PBEsol on HSE06 geometries run on gallium mononitride, calcium–cadmium defect pair (Ca_Ga–Cd_Ga), charge +1, spin 3/2, about C1 symmetry, nucleus: N with 2 Ga at 1.91 Å, 1 Cd at 2.16 Å and 1 Ca at 2.25 Å, 3.83 Å from the atom with the most spin (remark: a state with opposed spins is lower; the ground state is unsure) finished: a_iso(¹⁴N) = 4.46 MHz, dipolar hyperfine coupling T of ¹⁴N (A∥ = A_iso + 2T) = 5.90 MHz, ¹⁴N NQCC = 1.90 MHz, net spin within the atom's Voronoi cell = 0.503 electrons
dielectric-dependent r2SCAN hybrid on r2SCAN geometries run on cubic aluminium antimonide [No. 216], Te_Sb at the Sb core of the 30° Shockley partial dislocation, Burgers vector 1/6⟨112⟩, line along ⟨110⟩, glide plane (111), core structure: glide set, with its core atoms paired along the line, one defect per 17.5 Å of line (remark: the same calculation in r2SCAN missed its lab check in Si; the core shifts or is rebuilt, so it depends on the defects' spacing; includes the potential of a charged line, which depends on the cell) finished: Eb to the dislocation (Eb > 0 attractive), EF at midgap, q_core = -1, q_bulk = +1 = 1.00 eV
r2SCAN on r2SCAN+rVV10 geometries run on amorphous phase of ZnSnO₃, reaction Zn-O + H2 → Zn-H + H-O of one molecule with one Zn-O bond, at one 2 Å bond picked for a low transition state, with the attacked Zn bonded to 4 O, and the leaving O to 1 Zn and 2 Sn at angles of 102° and 117° to the bond (remark: barely checked against measurements; a learned potential made the glass; other bonds change too; probably about 0.2 eV too low, to judge by coupled cluster on molecules; the search is unsure in glasses with a metal; reducing the cations instead may be far more favourable) finished: energy of the activated complex relative to the free gas and the bare glass = 0.93 eV, ETS − E(lowest state of the molecule beside the bond) = 0.27 eV
r2SCAN meta-GGA run on amorphous In-Ga-Zn oxide (In:Ga:Zn = 1:2:1), Ga atom (bonded to 4 O and 1 H; to 4 O without the defect; 1.81 Å from the defect) at interstitial H (charge -1; as H on metal; nearest metals In at 1.7 Å, Ga at 1.8 Å, Ga at 2.5 Å, Zn at 3.1 Å and Ga at 3.4 Å) (remark: not checked against measurements; a learned potential made the glass; usually not the lowest form at this charge; includes a lasting rearrangement of the glass; without the cell's charged background, about 0.2 eV higher per unit of positive charge; with the core hole its sign may differ) finished: initial-state chemical shift of the Ga 1s binding energy from its mean in the defect-free film = 0.40 eV, Ga 1s BE shift (initial state only, same atom, defective minus pristine) = 0.19 eV
harmonic transition-state theory on optB88-vdW//rev-vdW-DF2 run on elementary step MoCl₄* + SiH₃* → MoCl₃* + SiH₃Cl* on Si-terminated Mo₅Si₃(110) (remark: the same calculation in rev-vdW-DF2 missed its lab check on barriers; the barrier may be far too high, as the path may not begin at the reactant's lowest pose; the path may not begin at the reactant's pose) finished: log10(k_rev/s⁻¹) at 300 °C, per site at unit coverages = -2.9
binary-encounter-Bethe (BEB) theory on Hartree-Fock orbitals with an ωB97M-V threshold run on gaseous BH(iPr)2, name: diisopropylborane (remark: this method missed its lab check) finished: maximum of the total ionization cross section σ_ion(E) for electron collisions = 18.4 Å²
r2SCAN with a full core hole run on a-Ga-Zn-O (cation ratio Ga:Zn = 1:1), O atom (of a hydroxyl; neighbours Zn at 1.96 Å (which has 4 O), Zn at 2.04 Å (4 O), Zn at 2.12 Å (4 O); H at 0.979 Å; 0.98 Å from the defect) at interstitial H (charge +1; as a hydroxyl; nearest metals Zn at 2.4 Å, Zn at 2.4 Å, Zn at 2.6 Å, Ga at 2.7 Å and Zn at 2.7 Å), 1 eV broadening, energy scale calibrated to ZnO's measured peak (remark: such values missed their lab check; a learned potential made the glass; includes a lasting rearrangement of the glass) finished: photon energy at which the O K-edge absorption cross section first reaches 0.25 Mb = 534.05 eV, center of gravity of the O K-edge absorption from 528 to 548 eV = 539.39 eV, 1st peak energy in O K-XANES (of 3 peaks) = 536.5 eV, energy position of oxygen K-edge XANES peak 2 of 3 = 538.3 eV, energy of the 3rd of 3 peaks in the O K-edge XAS spectrum = 543.2 eV
HSE06 on r2SCAN geometries run on a-In–Ga–Zn–O with cation ratio In:Ga:Zn = 1:4:1, Ga atom (neighbours O at 1.88, 1.90, 1.94 and 2.34 Å; nearest metal Zn at 2.84 Å; 1.65 Å from the defect) with the most spin in its sphere at an O vacancy (charge +1; the missing O was bonded to 2 Ga and 1 Zn; nearest metals Ga at 1.7 Å, Zn at 1.7 Å, Ga at 2.9 Å, Ga at 3.1 Å and Ga at 3.3 Å) (remark: not checked against measurements; a learned potential made the glass; this method's Ga and In couplings were 30 to 70% too small in two measured radicals; the isotropic part lacks core polarization; this form is never the stable one in HSE06) finished: ⁶⁹Ga isotropic hyperfine coupling constant = 2502 MHz, ⁶⁹Ga principal HFCC (smallest in magnitude) = 2440 MHz, intermediate-magnitude ⁶⁹Ga A-tensor principal component = 2443 MHz, largest-magnitude principal component of the gallium-69 hyperfine interaction = 2623 MHz